First-principles data

| compound | space group | case | method | remark | result |
|---|---|---|---|---|---|
| CaTaN2 | R-3m, no. 166 | (10-14) surface plane, sites: 2 | the study of adsorption in the RPA (on RPBE's orbitals and structures) | - | RPA energy of atop CO relative to its most stable non-atop site 0.28 eV |
| LiZn2GaO4 | I-4, no. 82 | - | DD-r²SCANH with spin-orbit coupling | - | DD-r2SCANH minimum direct gap minus fundamental gap 0.00 eV |
| Cu(N2)(AsF6) | P21/c, no. 14 | - | derived from HSE06, and from the study of self-trapping (r²SCAN+rVV10, with the carrier's self-interaction removed) | - | calculated bandgap minus the depth of the self-trapped hole (STH) level 1.55 eV |
| CdRh2Se4 | Fd-3m | - | the study of doping limits (r²SCAN+rVV10, against HSE06's band edges) | - | p-type doping limit above the VBM -0.10 eV; n-type Fermi-level pinning position below the conduction band edge -0.08 eV |
| AlSi2C2N | P63mc, no. 186 | - | DFT-HSE06 | - | calculated bandgap energy 3.85 eV |
| Pb8Zr7TcO24 | R3, no. 146 | - | DFT-r2SCAN | - | enthalpy of formation -2.56 eV per atom |
| TbYSb2 | P-3m1, no. 164 | (10-12) surface plane | r²SCAN+rVV10 | - | specific surface energy 1.11 J m⁻² |
| Bi2MgO4 | P42/mbc, no. 135 | - | DFT-r2SCAN | without LO-TO splitting | top zone-centre optical mode 703 cm^-1 |
| Mn3Sb | P63/mmc | - | DFT-r2SCAN | - | D_calc 7.20 g/cm³; energy relative to competing phases 101 meV atom⁻¹; cohesive energy of the solid 3.09 eV per atom; total DOS at the Fermi energy 0.69 per eV per atom |
| NaLiCuPO4 | C2221, no. 20 | - | DFT-HSE06 | - | enthalpy of formation -2.00 eV per atom |
| Nd5NSe4 | P-1, no. 2 | - | DFT-r2SCAN | - | cell volume per atom 24.7 Å³/atom |
| BaBeTe2 | I-42d | - | r²SCAN+rVV10 | - | D_calc 5.41 g/cm³; energy relative to competing phases 128 meV atom⁻¹; cohesive energy of the solid 3.94 eV per atom |
| Hf11WN16 | P-4, no. 81 | - | DFT-HSE06 | - | D_calc 13.05 g/cm³; energy relative to competing phases 161 meV atom⁻¹ |
| ReCo2Ni2 | C2/m, no. 12 | - | DFT-r2SCAN | - | D_calc 12.39 g/cm³; energy relative to competing phases 121 meV atom⁻¹; cohesive energy of the solid 5.19 eV per atom; total DOS at the Fermi energy 0.64 per eV per atom |
| La6Ac2O10NF | P2/m, no. 10 | - | DFT-r2SCAN | - | cell volume per atom 17.1 Å³/atom |
| CsNb3O8 | Pmmn, no. 59 | (001) surface plane | the study of adsorption in HSE06+D4 (starting from r²SCAN's structures) | - | E_ads of OH (HSE06+D4) 2.50 eV |
| Th3InN | Pm-3m, no. 221 | (211) surface plane | DFT-r2SCAN | - | specific surface energy 1.28 J m⁻² |
| CsRb5BaBi4Zr4O18 | P2/m, no. 10 | - | DFT-r2SCAN | - | G-modulus 38 GPa; Young's modulus (Y) 93 GPa |
| K5Li3BaMgNi2As4S4 | P-1, no. 2 | neutral S vacancy, at the S-rich extreme | DFT-r2SCAN | - | defect formation enthalpy ΔH_f 4.57 eV |
| MgNiIr | Cmcm, no. 63 | - | DFT-r2SCAN | the magnetic order is undecided | maximum local magnetic moment 0.27 μ_B; magnetization 0.00 T; magnitude of the spin polarization at the Fermi level 0.00 %; energetic preference for ferromagnetism over the lowest-lying alternative ordering -1 meV per magnetic atom |
| K2BiPaO6 | Fm-3m, no. 225 | (111) surface plane | DFT-r2SCAN | - | specific surface energy 1.22 J m⁻² |
| TlP | P-3m1 | - | r²SCAN+rVV10 | - | cell volume per atom 24.2 Å³/atom |
| Ca3LaAsTe2Se | R3m, no. 160 | - | r²SCAN+rVV10 | - | bulk elastic modulus 49 GPa |
| Bi2W3O12 | Pca21, no. 29 | - | DFT-HSE06 | - | calculated minimum direct band gap 3.48 eV; calculated band gap in the presence of spin-orbit coupling 3.41 eV |
| Sr4NiO6 | R-3c | element: O, face: (1 1 0) | DFT-r2SCAN | - | E_f(V_O) at the surface 1.82 eV |
| CaLuTl2 | P4/mmm | - | DFT-r2SCAN | - | cell volume per atom 26.9 Å³/atom |
| CsSc3O5 | Pnma | - | DFT-r2SCAN | - | D_calc 4.45 g/cm³; energy relative to competing phases -8 meV atom⁻¹; cohesive energy of the solid 6.44 eV per atom |
| K2Y2PtTiO8 | P21, no. 4 | - | DFT-PBEsol | - | cell volume per atom 13.6 Å³/atom |
| In3SeS4 | Cm, no. 8 | - | RPBE | on (001) | E_pzc from RPBE 0.77 V; C_dl (RPBE) 8.4 μF/cm² |
| NdZrSb | I4/mmm, no. 139 | - | DFT-r2SCAN | 4f moments left out | net magnetization 0.14 μB per atom |
| BaNiC2 | P4/nmm, no. 129 | - | DFT-r2SCAN | - | G-modulus 23 GPa; Young's modulus (Y) 61 GPa |
| Pb2IrO4 | Pbam, no. 55 | - | DFT-r2SCAN | - | D_calc 9.62 g/cm³; energy relative to competing phases 62 meV atom⁻¹; cohesive energy of the solid 4.53 eV per atom; total DOS at the Fermi energy 0.26 per eV per atom |